[DFT (r2SCAN)] V2ZnN (P63/mmc): formation enthalpy = -0.75 eV atom⁻¹
[DFT (r2SCAN)] InGaN2 (R3m), (0001) in-plane biaxial strain of +2%: V/N = 13.9 Å³ per atom
[DFT-PBEsol] Zr3PdAl3Ge2 (P-62m): lowest q = 0 optical phonon frequency ν_opt (minus sign if imaginary) = 84.60 1/cm
[DFT-PBEsol] K2AsBr5 (C2): V/N = 40.1 Å³ per atom
[DFT-PBEsol] Ir3NiSi2 (P-4m2): C33 = 425.4 GPa, C44 = 48.69 GPa, orientationally averaged unscreened plasma frequency = 6.870 eV, in-plane Drude plasma frequency = 7.057 eV, Drude plasma energy ħω_p along the c axis = 6.479 eV, direction-averaged resistivity scaling figure of merit (ρ0λ) = 7.746 10⁻¹⁶ Ω m²
[DFT-PBEsol] SrSn5 (P6/mmm), on the lattice of SrIn5: density of states within about 0.2 eV of the Fermi energy = 0.451 states/eV per atom
[DFT (r2SCAN)] LaCoZn (P-6m2) (remark: doubtful: a missing or small moment may come from starting with too little spin, or none): mass density = 7.071 g/cm^3, mean nearest-neighbour (NN) spacing = 2.665 angstrom, a-axis lattice constant = 4.188 angstrom, c lattice constant = 4.070 angstrom, mean distance between the cobalt site and the 3 closest atoms = 2.418 angstrom
[rMS-RPBEl] YSc2In2N5 (Cm): conduction-band effective mass = 0.46 m_0
[PET-OMat-S (machine-learned potential)] Au4ZnGe2 (P4/mmm): C44 = 9.40 GPa, Voigt-Reuss-Hill Poisson ratio ν_VRH = 0.452, longitudinal sound velocity vl (polycrystalline) = 2.791 km/s, aggregate shear-wave velocity VS = 0.824 km/s, Debye temperature ΘD from the average sound velocity = 105.1 K
[DFT-PBEsol] HgAlSBr (Cm), in the HgAlSeBr lattice: calculated bandgap energy = 1.49 eV
[DFT-PBEsol] TiIrRhCu (F-43m): V/N = 13.5 Å³ per atom
[DFT (r2SCAN)] Zn2ZrN2 (P-3m1): mass density = 6.577 g/cm^3, mean nearest-neighbour (NN) spacing = 2.236 angstrom, a-axis lattice constant = 3.199 angstrom, c lattice constant = 7.124 angstrom, mean distance between the zinc site and the 3 closest atoms = 2.278 angstrom
[WC] ZrTa3Zn2 (Fmm2): calculated bandgap energy = 0.00 eV
[hybrid DFT (HSE06)] Ni2AuCd (P4/mmm), under uniaxial strain of -1% in the [100] direction (remark: without LO-TO splitting): highest Γ-point phonon frequency = 220 1/cm
[PET-MAD-S 1.6 (machine-learned potential)] Ca2TeF2 (I4/mmm): lowest q = 0 optical phonon frequency ν_opt (minus sign if imaginary) = 94.98 1/cm, mean phonon thermal conductivity κph at a temperature of 300 K = 5.897 W/(m·K), basal-plane (⊥ c) lattice thermal conductivity at room temperature = 6.807 W/(m·K), κL,c(300 K) = 4.079 W/(m·K), mean κ_lat of the monoisotopic crystal at room temperature = 5.998 W/(m·K)
[WC] Na3HF2 (Immm) (remark: doubtful): directional harmonic mean hole mass ⟨1/mh*⟩⁻¹ = 3.372 m_0